gaseous CF2Br2 (name: dibromodifluoromethane) was studied in PBE0-D3(BJ)//ωB97X-D3(BJ) (remark: not checked against measurements), where its electron affinity (adiabatic) equals 1.27 eV and its VDE of the anion equals 3.01 eV.

Within ωB97M-V//ωB97X-D3(BJ), gaseous BH(NH2) (name: amidohydridoboron) (remark: not checked against measurements; more diffuse functions might bind the anion more; the ion is at best metastable) is found to have an electron affinity (adiabatic) of -0.11 eV and a VDE of the anion of 0.12 eV.

Within ωB97M-V//ωB97X-D3(BJ), gaseous Zr(OMe)2(SMe) (name: (methanethiolato)dimethoxozirconium) (remark: not checked against measurements) is found to have an electron affinity (adiabatic) of 0.40 eV.

Within ωB97M-V//ωB97X-D3(BJ), gaseous MoCl4(NCO) (name: tetrachloro(isocyanato)molybdenum) (remark: not checked against measurements) is found to have an electron affinity (adiabatic) of 4.36 eV.

gaseous BrCN (name: cyanogen bromide) was studied in CCSD(T)//ωB97X-D3(BJ) (remark: not checked against measurements), where its electron affinity (adiabatic) equals 1.32 eV and its VDE of the anion equals 3.49 eV.

gaseous AlMeCl2 (name: dichloro(methyl)aluminium) was studied in r2SCAN-D4//ωB97X-D3(BJ) (remark: not checked against measurements), where its electron affinity (adiabatic) equals 0.93 eV and its VDE of the anion equals 2.00 eV.

Within ωB97M-V//ωB97X-D3(BJ), gaseous SiF(OtBu) (name: (tert-butoxo)fluorosilicon) (remark: not checked against measurements; the ion is at best metastable) is found to have an electron affinity (adiabatic) of -0.18 eV.

gaseous IrCl (name: iridium monochloride) was studied in PBE0-D3(BJ)//ωB97X-D3(BJ) (remark: not checked against measurements; includes a large, rough spin-orbit shift; a ground state's spin is unsure), where its electron affinity (adiabatic) equals 1.84 eV and its VDE of the anion equals 2.08 eV.

gaseous SO2F2 (name: sulfuryl fluoride) was studied in PBE0-D3(BJ)//ωB97X-D3(BJ) (remark: this method's mean absolute error is over its lab check's limit), where its electron affinity (adiabatic) equals 1.31 eV.

Within B2GP-PLYP-D3(BJ)//ωB97X-D3(BJ), gaseous Ta(NEt2)3 (name: tris(diethylamido)tantalum) (remark: not checked against measurements; spin-contaminated; an electronic state is unsure; more diffuse functions might bind the anion more; the ion is at best metastable) is found to have an electron affinity (adiabatic) of -0.54 eV and a VDE of the anion of -0.23 eV.

gaseous Si(nPr)F2 (name: difluoro(propyl)silicon) was studied in CCSD(T)//ωB97X-D3(BJ), where its electron affinity (adiabatic) equals 1.68 eV.

gaseous AlF3(OMe2) (name: (dimethyl ether)trifluoroaluminium) was studied in CCSD(T)//ωB97X-D3(BJ) (remark: not checked against measurements; the ion is at best metastable; a dipole-bound anion wouldn't show in this basis), where its AEA (anion consists of loosely bound fragments) equals -0.37 eV.

Within ωB97M-V//ωB97X-D3(BJ), gaseous W(O)Et2 (name: diethyloxotungsten) (remark: not checked against measurements; a ground state's spin is unsure) is found to have an adiabatic electron affinity (anion optimises to a rearranged structure) of 2.33 eV.

Within r2SCAN-D4//ωB97X-D3(BJ), gaseous TaO(NH2)3 (name: triamidooxotantalum) (remark: not checked against measurements; the ion is at best metastable; a dipole-bound anion wouldn't show in this basis) is found to have an electron affinity (adiabatic) of -0.37 eV.

Within ωB97M-V//ωB97X-D3(BJ), gaseous GeMe3Br (name: bromotrimethylgermane) (remark: not checked against measurements; the ion is at best metastable; a dipole-bound anion wouldn't show in this basis) is found to have an AEA (anion consists of loosely bound fragments) of -0.15 eV.

Within ωB97M-V//ωB97X-D3(BJ), gaseous CHFClI (name: chlorofluoroiodomethane) (remark: not checked against measurements) is found to have an AEA (anion consists of loosely bound fragments) of 1.33 eV.

gaseous SbH3 (name: antimony trihydride) was studied in PBE0-D3(BJ)//ωB97X-D3(BJ) (remark: not checked against measurements; the ion is at best metastable), where its electron affinity (adiabatic) equals -0.54 eV and its VDE of the anion equals 0.62 eV.

Within r2SCAN-D4//ωB97X-D3(BJ), gaseous Zr(NEt2)4 (name: tetrakis(diethylamido)zirconium) (remark: not checked against measurements; more diffuse functions might bind the anion more; the ion is at best metastable) is found to have an electron affinity (adiabatic) of -0.18 eV and a VDE of the anion of 0.09 eV.

gaseous Zr(OEt)4 (name: tetraethoxozirconium) was studied in r2SCAN-D4//ωB97X-D3(BJ) (remark: not checked against measurements; the ion is at best metastable), where its electron affinity (adiabatic) equals -0.31 eV and its VDE of the anion equals 1.04 eV.

gaseous Si(CH2Ph)Cl3 (name: (benzyl)trichlorosilane) was studied in B2GP-PLYP-D3(BJ)//ωB97X-D3(BJ), where its electron affinity (adiabatic) equals 0.39 eV.

Within ωB97M-V//ωB97X-D3(BJ), gaseous ZrCl2(OPh) (name: dichloro(phenoxo)zirconium) (remark: not checked against measurements) is found to have an electron affinity (adiabatic) of 1.22 eV.

Within B2GP-PLYP-D3(BJ)//ωB97X-D3(BJ), gaseous TiCl2(OH) (name: dichloro(hydroxo)titanium) (remark: not checked against measurements; a structure keeps a stray imaginary mode) is found to have an electron affinity (adiabatic) of 1.32 eV and a VDE of the anion of 1.76 eV.

Within r2SCAN-D4//ωB97X-D3(BJ), gaseous Ni(dmap) (name: (1-dimethylamino-2-propoxo)nickel) (remark: not checked against measurements; a ground state's spin is unsure) is found to have an electron affinity (adiabatic) of 0.50 eV and a VDE of the anion of 0.69 eV.

Within ωB97M-V//ωB97X-D3(BJ), gaseous HfCl2(Me-amd) (name: dichloro(N,N'-dimethylacetamidinato)hafnium) (remark: not checked against measurements) is found to have an electron affinity (adiabatic) of 0.56 eV.

gaseous SiHMe2 (name: hydridodimethylsilicon) was studied in r2SCAN-D4//ωB97X-D3(BJ) (remark: this method's mean absolute error is over its lab check's limit), where its electron affinity (adiabatic) equals 0.77 eV.

gaseous MoCl(OtBu) (name: (tert-butoxo)chloromolybdenum) was studied in ωB97M-V//ωB97X-D3(BJ) (remark: not checked against measurements), where its electron affinity (adiabatic) equals 1.42 eV.

gaseous AlCl(NSi2H6) (name: chloro(disilylamido)aluminium) was studied in ωB97M-V//ωB97X-D3(BJ) (remark: not checked against measurements), where its electron affinity (adiabatic) equals 2.32 eV.

Within r2SCAN-D4//ωB97X-D3(BJ), gaseous ZrCl2Br (name: bromodichlorozirconium) (remark: not checked against measurements; a ground state's spin is unsure) is found to have an electron affinity (adiabatic) of 1.34 eV and a VDE of the anion of 1.43 eV.

Within PBE0-D3(BJ)//ωB97X-D3(BJ), gaseous La(iPrCp)2 (name: bis(isopropylcyclopentadienyl)lanthanum) (remark: not checked against measurements; a ground state's spin is unsure) is found to have an electron affinity (adiabatic) of 0.45 eV and a VDE of the anion of 0.45 eV.

Within ωB97M-V//ωB97X-D3(BJ), gaseous MnO2Cl (name: chlorodioxomanganese) (remark: not checked against measurements; unsure, as CCSD(T) disagrees; the double hybrid and the other functionals disagree; a ground state's spin is unsure) is found to have an electron affinity (adiabatic) of 3.62 eV.

Within ωB97M-V//ωB97X-D3(BJ), gaseous AlMe(SiCl3) (name: methyl(trichlorosilyl)aluminium) (remark: not checked against measurements) is found to have an electron affinity (adiabatic) of 2.25 eV.

gaseous MoO2(acac) (name: (acetylacetonato)dioxomolybdenum) was studied in ωB97M-V//ωB97X-D3(BJ) (remark: not checked against measurements; a ground state's spin is unsure), where its electron affinity (adiabatic) equals 1.30 eV and its VDE of the anion equals 1.60 eV.